{"formula": "ZrTi4NbN6", "sg": "P2/m", "case": "neutral Ti vacancy defect (site 2 of 2), 24-atom host supercell, chemical potentials taken from the elemental phases", "xc": "r2SCAN meta-GGA", "remark": "doubtful", "formation energy E_f [eV]": 2.58}
{"formula": "tausonite (strontium titanium oxide)", "case": "W-for-Ti substitution, 1 out of 8", "xc": "DD-r²SCANH", "remark": "doubtful", "cell spin magnetic moment [μB]": 0.500, "highest spin magnetic moment among all atomic sites [μB]": 0.138}
{"formula": "IrBiSb", "sg": "P21/c", "xc": "DFT (PBEsol)", "average volume per atom [Å^3/atom]": 23.3}
{"formula": "BFN", "sg": "Fm-3m", "case": "Cl-for-O substitution, 1 out of 24", "xc": "vdW-DF2", "remark": "not the ground state", "cell spin magnetic moment [μB]": 19, "highest spin magnetic moment among all atomic sites [μB]": 3.855}
{"formula": "(110) W2IrPt surface", "sg": "P4/mmm", "case": "3.9 Å slab", "xc": "HSE12s", "calculated energy band gap [eV]": 0.00}
{"formula": "In2B5N7", "sg": "Cm", "case": "Ga-for-B substitution (site 4 of 5), 1 out of 15", "xc": "r2SCAN meta-GGA", "lattice parameter along the a axis [Å]": 14.21, "unit cell dimension b [Å]": 2.732, "lattice parameter c [Å]": 6.733, "mean dopant-site bond length (CN = 4) [Å]": 1.891, "relative change in mean atomic volume [%]": 3.513}
{"formula": "(010) tristrontium diarsenide surface", "sg": "Immm", "case": "8.9 Å slab", "xc": "sX-LDA", "remark": "doubtful: it includes the strain energy of another functional's geometry", "γ_surf [J m-2]": 0.47}
{"formula": "LaRuPd2Al4", "sg": "R-3m", "case": "neutral Al self-interstitial, 32-atom host supercell, chemical potentials taken from the elemental phases", "xc": "MACE-MPA-0 (machine-learned potential)", "formation energy E_f [eV]": -0.05}
{"formula": "Ag2ZnF5", "sg": "Cmcm", "case": "(010) surface, 10.8 Å film", "xc": "r²SCAN+SOC", "γ_surf [J m-2]": 0.22}
{"formula": "Sn4GeC3", "sg": "P-43m", "xc": "AM05", "remark": "doubtful: it includes the strain energy of another functional's geometry", "ΔE_f [eV per atom]": 0.84}
{"formula": "BaMnRhP2", "sg": "I-4m2", "case": "neutral P-on-Mn antisite, 25-atom supercell", "xc": "DFT (PBEsol)", "avg. 1NN radial relaxation around the defect (+ outward, − inward) [Å]": 0.248, "largest displacement magnitude among host-lattice atoms [Å]": 0.254}
{"formula": "(110) NbPt2 surface", "sg": "I4/mmm", "case": "9.6 Å slab", "xc": "r2SCAN meta-GGA", "workfunction [eV]": 4.83}